Compound  Space group  Case  Theory  Remark  Result  experimental value
Hf5CN4(110)  I4/m  10.2 Å film  vdW-DF-cx  -  N(E) within ~0.2 eV of E_F 0.319 states/eV per atom  -
cubic LaAlO3  Pm-3m  -  r2SCAN  -  electron effective mass 0.54 m0  -
costibite CoSbS(010)  -  9.7 Å film  PBE  doubtful  N(E) within ~0.2 eV of E_F 0.312 states/eV per atom  -
W2GeSi3  Cmmm  (010) surface, 7.9 Å film  PBEsol  -  N(E) within ~0.2 eV of E_F 0.583 states/eV per atom  -
InGa3Se3S  P3m1  cadmium substitutional on gallium (site 1 of 3), 16.7% Cd  PBE+rVV10L  doubtful  net μ_spin per cell 0.128 Bohr magnetons; largest local spin magnetic moment μ_spin 0.072 Bohr magnetons  -
LiBiO3(11-20)  R-3c  10.9 Å film  r2SCAN  -  calculated band gap 0.29 eV  bulk LiBiO3 (Pccn): optical gap = 1.7 eV (diffuse reflectance)
SnSiO4  C2  -  PBE  -  electron effective mass 0.64 m0  -
Na4Ag4SeSTe2  I4mm  manganese substitutional on silver, 1 in 8  PBEsol  -  a 6.106 Å; c lattice constant 14.61 Å; average distance from the dopant site to its 10 nearest neighbors 2.943 Å; atomic volume change ΔΩ/Ω_0 0.667 %  -
Y4Bi3Sb  Pm-3m  neutral bismuth antisite on the antimony site, 32-atom cell  r2SCAN  -  average outward displacement of the defect's nearest neighbors 0.028 Å; maximum displacement of a host atom from its unrelaxed position 0.028 Å  -
InGaSeTe  R3m  -  PBE+D3(BJ)  -  bulk modulus 27 GPa  -
CdHg2Zn3Se3Te3  P31m  -  PET-OMAD-S+D3(BJ) (machine-learned potential)  -  enthalpy of formation -0.25 eV atom⁻¹  -
Ca6AuMg(100)  C2/m  11.8 Å film  PBE  -  surface energy per unit area 0.40 J m⁻²  -